DFT results

The point defect As_{Nb} in Nb3Au in Pm-3n (on 1 of 24 sublattice sites) was studied in r²SCAN, where its average DOS within approximately ±0.4 eV of the Fermi level equals 1.007 states/eV per atom.
S substituting for Te (site 2 of 7) in MgCd3Hg3Te7 in Cm (1 in 21) was studied in r²SCAN, where its a equals 7.995 Å, its lattice constant b equals 4.615 Å, its c equals 26.41 Å, its avg. dopant–NN distance (4 neighbors) equals 2.617 Å and its change in average atomic volume equals -1.428 %.
The neutral point defect V_{Ir} in Fe3Ir in Fm-3m (32-atom host supercell, Ir-rich regime) was studied in SevenNet-l3i5 (machine-learned potential), where its ΔE_f equals 1.63 eV.
ordered CsK0.5Rb0.5Te3 in Cm was studied in DFT-LDA, where its orientationally averaged effective hole mass (harmonic average) equals 1.132 m_0.
A neutral Li interstitial in In2Ga3As4Sb in I-4m2 (30-atom cell, from the pure elements) was studied in HSE (remark: doubtful: it includes the strain energy of another functional's geometry), where its ΔE_f equals 0.27 eV.
Within optB88-vdW, a (11-20)-oriented surface of ordered In0.25Al0.75As0.5Sb0.5 in P3m1 (film thickness 4.2 Å) is found to have an E_vac − E_VBM of 5.58 eV.
The neutral point defect Y_{i} in LaY2In6 in P6/mmm (supercell size: 27 atoms, reference: pure elements) was studied in GGA-PBEsol (remark: doubtful), where its ΔE_f equals 2.60 eV.
Within r²SCAN, Pb substituting for In (next to 1 As and 3 Sb) in InAlAsSb in R3m (1 in 8) is found to have an a of 4.350 Å, a c of 42.93 Å, an avg. dopant–NN distance (4 neighbors) of 2.845 Å and a change in average atomic volume of 1.292 %.
Within r²SCAN, a (11-20)-oriented surface of AlNbC2 in R-3m (film thickness 6.2 Å) is found to have an E_vac − E_CBM of 4.23 eV.
Within HSE, a (100) film of NiHfAs2 (about 10 Å thick (on the ordered crystal's own axes), with Sb for the outermost As) is found to have an average DOS within approximately ±0.2 eV of the Fermi level of 0.418 states/eV per atom.
Within GGA-PBEsol, FeN4 in P-1 is found to have an average DOS within approximately ±0.2 eV of the Fermi level of 0.334 states/eV per atom, a spin polarization P close to the Fermi level of -47.20 % and a largest on-site spin moment of 0.121 μB.
Within HSE06+D3, GaS2 in P-1 is found to have a volume of 23.3 Å^3/atom.
Within r2SCAN+rVV10, the point defect Nb_{Mo} (site 2 of 2) in TaMo2ReSe8 in Pmm2 (on 1 of 4 sublattice sites) is found to have an a of 3.362 Å, a lattice constant b of 12.85 Å, a c of 5.786 Å, an avg. dopant–NN distance (6 neighbors) of 2.579 Å and a change in average atomic volume of 0.946 %.
A (110)-oriented surface of Ta4WRu in P4/mmm (film thickness 4.5 Å) was studied in GGA-PBEsol, where its theoretical VBM–CBM gap equals 0.00 eV.
Within HSE, the neutral point defect V_{Sc} (11-fold site) in Sc6PdSi2 in P31m (supercell size: 27 atoms, reference: pure elements) (remark: doubtful: it includes the strain energy of another functional's geometry) is found to have a ΔE_f of 1.69 eV.
Within DFT-LDA, a (11-20)-oriented surface of KCrOsO6 in P312 (film thickness 7.6 Å) (remark: not the ground state) is found to have an E_vac − E_VBM of 5.74 eV.
A (001)-oriented surface of Zr2Ti2C3 in C2/m (film thickness 5.3 Å) was studied in r²SCAN, where its WF equals 3.43 eV.
A (110) film of B4CO4 (about 12 Å thick, orientation given in the ordered crystal's axes, with selenium in place of the outermost oxygen) was studied in HISS, where its theoretical min. direct gap equals 3.050 eV.
Within GGA-PBEsol, a (101)-oriented surface of TiBi4 in P4/mcc (film thickness 8.9 Å) is found to have a theoretical VBM–CBM gap of 0.00 eV.
ordered Ta0.75Nb0.25S2 in Immm was studied in GGA-PBEsol (remark: doubtful: the cell and its end members may not have kept one structure), where its energy of mixing ΔE_mix (reference states: NbS2 and TaS2, both in space group P42/mnm) equals -2.554 meV/atom.
Within r²SCAN, the (110) surface of InGaAs2 in Amm2 (8.7 Å film) is found to have a WF of 4.37 eV.
Within rMS-RPBEl, a (100)-oriented surface of YTi2Al4 in I4/mmm (film thickness 6.8 Å) is found to have an average DOS within approximately ±0.2 eV of the Fermi level of 1.062 states/eV per atom.
Hf2ZrNbS8 in P3m1 was studied in r2SCAN+D3(BJ), where its average DOS within approximately ±0.4 eV of the Fermi level equals 0.209 states/eV per atom.
The point defect Ti_{Sn} in A15 V3Sn (doped with 25% titanium) was studied in HSE, where its average DOS within approximately ±0.4 eV of the Fermi level equals 0.895 states/eV per atom.
A sheet of PtNiS4 in P2/m (2 layers) was studied in N12-SX, where its theoretical VBM–CBM gap equals 0.85 eV.
Within r2SCAN+SOC, the neutral point defect V_{N} (site 1 of 3) in In5N3P2 in R3m (30-atom simulation cell) is found to have an average DOS within approximately ±0.4 eV of the Fermi level of 0.146 states/eV per atom.
The neutral point defect Ru_{Nb} in NbRuGe in P-6m2 (supercell size: 36 atoms, reference: pure elements) was studied in GGA-PBEsol (remark: doubtful), where its ΔE_f equals 1.04 eV.
Within HSE, a (100) film of BaMgGa3 (~14 Å thick) is found to have a WF of 3.45 eV.
A (100)-oriented surface of MnNi4Ge in C2/m (film thickness 3.7 Å) was studied in HSE, where its theoretical VBM–CBM gap equals 0.00 eV.
A (110)-oriented surface of ScHfAu4 in P4/mmm (film thickness 9.9 Å) was studied in PET-OMAD-S (machine-learned potential), where its surface energy per unit area equals 1.24 J/m².
Within GGA-PBEsol, a (100)-oriented surface of BaSn2Te3 in C2/c (film thickness 14.0 Å) is found to have a surface energy per unit area of 0.29 J/m².
The (010) surface of La2ZnIrO6 in P21/c (8.6 Å film) was studied in HSE (remark: doubtful: two programs disagree under PBEsol), where its net magnetic moment μ equals 0.10 Bohr magnetons per atom.